When cubic LuCo$_4$Ga (space group F-43m) is calculated with PBEsol, the formation energy is -0.22 eV/atom.
We ran MEAM (force field) on VPt (space group P4/mmm) (+2% uniaxial strain along [001]) and found that its lowest optical phonon at the zone centre (negative if imaginary) is 188.2 cm⁻¹.
When hexagonal Sr$_2$Hg$_2$PAs (space group P-6m2) is calculated with PET-OMat-S (machine-learned potential), the lowest optical phonon at the zone centre (negative if imaginary) is 34.46 cm⁻¹.
We ran PET-OMat-S (machine-learned potential) on LiRh2Al (space group Fm-3m) and found that its formation energy is -0.67 eV/atom.